Calculated properties

Calculations on rhombohedral Mg2RuZn3 [R-3m, rhombohedral] with r²SCAN yield a 4d orbital population per Ru atom (occupied states) of 8.2, a Ru 4d-band center vs. E_F (occupied states) of -1.68 eV, a 3d orbital population per Zn atom (occupied states) of 10 and a Zn 3d-band center vs. E_F (occupied states) of -7.43 eV.

With r²SCAN, we obtain for Fe2PtAu [P4/mmm] a 3d orbital population per Fe atom (occupied states) of 6.6, a Fe 3d-band center vs. E_F (occupied states) of -3.12 eV, a 5d orbital population per Pt atom (occupied states) of 9.0, a Pt 5d-band center vs. E_F (occupied states) of -3.85 eV, a 5d orbital population per Au atom (occupied states) of 9.7 and an Au 5d-band center vs. E_F (occupied states) of -5.23 eV.

Calculations on orthorhombic LaMg4Ni [Pmma, orthorhombic] with r²SCAN yield a 5d orbital population per La atom (occupied states) of 2.9, a La 5d-band center vs. E_F (occupied states) of -1.44 eV, a 4f orbital population per La atom (occupied states) of 0.1, a La 4f-band center vs. E_F (occupied states) of -1.18 eV, a 3d orbital population per Ni atom (occupied states) of 9.1 and a Ni 3d-band center vs. E_F (occupied states) of -1.71 eV.

With r²SCAN, we obtain for cubic Sr12Ga6Al [Im-3, cubic] a 4s orbital population per Ga atom (occupied states) of 1.5, a Ga 4s-band center vs. E_F (occupied states) of -5.72 eV, a 4p orbital population per Ga atom (occupied states) of 2.9, a Ga 4p-band center vs. E_F (occupied states) of -1.18 eV, a 3p orbital population per Al atom (occupied states) of 3.6 and an Al 3p-band center vs. E_F (occupied states) of -0.48 eV.

With r2SCAN+rVV10, we obtain for monoclinic SrYAuTe3 [P21/m, monoclinic] a 4d orbital population per Y atom (occupied states) of 1.9, a 5d orbital population per Au atom (occupied states) of 9.8, a band center ε_5d − E_VBM of occupied Au states of -4.23 eV, a 5s orbital population per Te atom (occupied states) of 1.8, a band center ε_5s − E_VBM of occupied Te states of -11.18 eV and a 5p orbital population per Te atom (occupied states) of 4.8.

Calculations on monoclinic Ag3InAl [P21/c, monoclinic] with r²SCAN yield a 4d orbital population per Ag atom (occupied states) of 9.8, an Ag 4d-band center vs. E_F (occupied states) of -5.46 eV, a 5s orbital population per In atom (occupied states) of 1.2, an In 5s-band center vs. E_F (occupied states) of -6.14 eV, a 5p orbital population per In atom (occupied states) of 2.5 and an In 5p-band center vs. E_F (occupied states) of -3.79 eV.

With r²SCAN, we obtain for rhombohedral Ca2Ni3Ir [R-3m, rhombohedral] a 3d orbital population per Ni atom (occupied states) of 8.9, a Ni 3d-band center vs. E_F (occupied states) of -1.66 eV, a 5d orbital population per Ir atom (occupied states) of 8.5 and an Ir 5d-band center vs. E_F (occupied states) of -2.62 eV.

With r²SCAN, we obtain for tetragonal Sr2Ir3AgGe4 [P-4m2, tetragonal] a 5d orbital population per Ir atom (occupied states) of 8.2, an Ir 5d-band center vs. E_F (occupied states) of -2.75 eV, a 4d orbital population per Ag atom (occupied states) of 9.7, an Ag 4d-band center vs. E_F (occupied states) of -5.70 eV, a 4s orbital population per Ge atom (occupied states) of 1.5 and a Ge 4s-band center vs. E_F (occupied states) of -9.15 eV.